Q: What does r2SCAN meta-GGA give for orthorhombic TaNb6Mo (Cmmm, #65)?
A: The unscreened plasma energy of the conduction electrons is 7.14 eV, the unscreened plasma energy (minimum over polarisation directions) is 6.41 eV, the lowest plasmon frequency is 10.51 eV, the quasi-static Q_LSPR (−ε_1/ε_2) at 633 nm is 0.11, the percentage of solar radiation absorbed by an opaque slab is 31 % and the luminous transmittance of a 10 nm thick film is 20 %.

Task: estimate the r2SCAN meta-GGA result for monoclinic Ag3Al5 (Cm, #8).
Answer: unscreened plasma energy of the conduction electrons 6.48 eV, unscreened plasma energy (minimum over polarisation directions) 6.41 eV, lowest plasmon frequency 13.66 eV, quasi-static Q_LSPR (−ε_1/ε_2) at 633 nm 1.0, percentage of solar radiation absorbed by an opaque slab 19 % and luminous transmittance of a 10 nm thick film 12 %

Task: estimate the r2SCAN meta-GGA result for ZrNbW (Imma).
Answer: unscreened plasma energy of the conduction electrons 4.49 eV, unscreened plasma energy (minimum over polarisation directions) 4.30 eV, lowest plasmon frequency 9.94 eV, percentage of solar radiation absorbed by an opaque slab 37 %, luminous transmittance of a 10 nm thick film 12 % and bandwidth of hyperbolic dispersion 0.00 eV

Q: What does r2SCAN meta-GGA give for orthorhombic TiAl5 (Cmmm, #65)?
A: The unscreened plasma energy of the conduction electrons is 5.03 eV, the unscreened plasma energy (minimum over polarisation directions) is 4.23 eV, the lowest plasmon frequency is 16.42 eV, the quasi-static Q_LSPR (−ε_1/ε_2) at 633 nm is 0.05, the percentage of solar radiation absorbed by an opaque slab is 33 % and the luminous transmittance of a 10 nm thick film is 12 %.

Q: What does r2SCAN meta-GGA give for monoclinic PdAu6Al2 (C2/m, #12)?
A: The unscreened plasma energy of the conduction electrons is 6.28 eV, the unscreened plasma energy (minimum over polarisation directions) is 5.65 eV, the quasi-static Q_LSPR (−ε_1/ε_2) at 633 nm is 0.94, the percentage of solar radiation absorbed by an opaque slab is 27 %, the luminous transmittance of a 10 nm thick film is 34 % and the bandwidth of hyperbolic dispersion is 0.00 eV.

Task: estimate the r2SCAN meta-GGA result for monoclinic SrZn3Ga2 (C2/m, #12).
Answer: unscreened plasma energy of the conduction electrons 4.46 eV, unscreened plasma energy (minimum over polarisation directions) 3.70 eV, lowest plasmon frequency 12.20 eV, quasi-static Q_LSPR (−ε_1/ε_2) at 633 nm 0.10, percentage of solar radiation absorbed by an opaque slab 37 % and luminous transmittance of a 10 nm thick film 18 %

Q: What does r2SCAN meta-GGA give for tetragonal SrScCu2 (P4/mmm, #123)?
A: The unscreened plasma energy of the conduction electrons is 4.48 eV, the unscreened plasma energy (minimum over polarisation directions) is 3.81 eV, the lowest plasmon frequency is 11.17 eV, the quasi-static Q_LSPR (−ε_1/ε_2) at 633 nm is 0.01, the percentage of solar radiation absorbed by an opaque slab is 42 % and the luminous transmittance of a 10 nm thick film is 41 %.

Task: estimate the r2SCAN+rVV10 result for Ag3TiTe4 (P-43m).
Answer: unscreened plasma energy of the conduction electrons 2.01 eV, lowest plasmon frequency 0.80 eV, optical transparency window width ΔE above the plasmon 0.00 eV, percentage of solar radiation absorbed by an opaque slab 72 %, luminous transmittance of a 10 nm thick film 46 % and mean imaginary part of the interband dielectric function from 800 to 2500 nm 3.8

Task: estimate the r2SCAN meta-GGA result for orthorhombic Ba2SrGa2 (Immm, #71).
Answer: unscreened plasma energy of the conduction electrons 2.24 eV, unscreened plasma energy (minimum over polarisation directions) 2.14 eV, lowest plasmon frequency 9.29 eV, quasi-static Q_LSPR (−ε_1/ε_2) at 633 nm 0.05, percentage of solar radiation absorbed by an opaque slab 51 % and luminous transmittance of a 10 nm thick film 37 %

Task: estimate the r2SCAN meta-GGA result for tetragonal PrCo2B2 (I4/mmm, #139).
Answer: unscreened plasma energy of the conduction electrons 4.08 eV, unscreened plasma energy (minimum over polarisation directions) 3.82 eV, lowest plasmon frequency 14.11 eV, percentage of solar radiation absorbed by an opaque slab 47 %, luminous transmittance of a 10 nm thick film 29 % and bandwidth of hyperbolic dispersion 0.00 eV

Q: What does r2SCAN meta-GGA give for BaPt2Ga (P63/mmc)?
A: The unscreened plasma energy of the conduction electrons is 4.63 eV, the unscreened plasma energy (minimum over polarisation directions) is 1.95 eV, the lowest plasmon frequency is 10.52 eV, the quasi-static Q_LSPR (−ε_1/ε_2) at 633 nm is 0.46, the percentage of solar radiation absorbed by an opaque slab is 41 % and the luminous transmittance of a 10 nm thick film is 45 %.

Q: What does r2SCAN meta-GGA give for trigonal Mg3Pt2 (P-3m1, #164)?
A: The unscreened plasma energy of the conduction electrons is 5.77 eV, the unscreened plasma energy (minimum over polarisation directions) is 5.41 eV, the lowest plasmon frequency is 12.54 eV, the quasi-static Q_LSPR (−ε_1/ε_2) at 633 nm is 0.47, the percentage of solar radiation absorbed by an opaque slab is 33 % and the luminous transmittance of a 10 nm thick film is 28 %.

Q: What does r2SCAN meta-GGA give for orthorhombic BaPtZn2 (Cmcm, #63)?
A: The unscreened plasma energy of the conduction electrons is 4.20 eV, the unscreened plasma energy (minimum over polarisation directions) is 2.89 eV, the lowest plasmon frequency is 6.42 eV, the quasi-static Q_LSPR (−ε_1/ε_2) at 633 nm is 0.55, the percentage of solar radiation absorbed by an opaque slab is 40 % and the luminous transmittance of a 10 nm thick film is 37 %.

Task: estimate the r2SCAN meta-GGA result for cubic CrMnRhGe (F-43m, #216).
Answer: unscreened plasma energy of the conduction electrons 3.24 eV, lowest plasmon frequency 18.91 eV, percentage of solar radiation absorbed by an opaque slab 54 %, luminous transmittance of a 10 nm thick film 25 % and mean imaginary part of the interband dielectric function from 800 to 2500 nm 16

Q: What does r2SCAN meta-GGA give for orthorhombic TiCoB (Pnma, #62)?
A: The unscreened plasma energy of the conduction electrons is 2.97 eV, the unscreened plasma energy (minimum over polarisation directions) is 2.68 eV, the lowest plasmon frequency is 20.44 eV, the percentage of solar radiation absorbed by an opaque slab is 42 %, the luminous transmittance of a 10 nm thick film is 17 % and the bandwidth of hyperbolic dispersion is 0.00 eV.

Q: What does r2SCAN meta-GGA give for tetragonal Cu2AuZn (P4/mmm, #123)?
A: The unscreened plasma energy of the conduction electrons is 8.48 eV, the unscreened plasma energy (minimum over polarisation directions) is 8.15 eV, the quasi-static Q_LSPR (−ε_1/ε_2) at 633 nm is 2.3, the percentage of solar radiation absorbed by an opaque slab is 20 %, the luminous transmittance of a 10 nm thick film is 44 % and the bandwidth of hyperbolic dispersion is 0.00 eV.